Simulation summary

gas-phase dissociative electron attachment e⁻ + ZnCl(OMe) → Zn(OMe)⁻ + Cl / PBE0-D3(BJ)//ωB97X-D3(BJ) (remark: not checked against measurements) / thermodynamic threshold energy at 0 K 2.79 eV
SiH3SiH adsorbed on Si-terminated hexagonal MoSi2(10-11) / rev-vdW-DF2 (remark: the surface itself rearranges; some starts fell apart, so it may be short-lived) / net QTAIM charge on the adsorbate -0.26 e / adsorption-induced work function change at a coverage of one adsorbate per 1.07 nm² -0.44 eV / largest harmonic frequency of the adsorbed species 2139 cm-1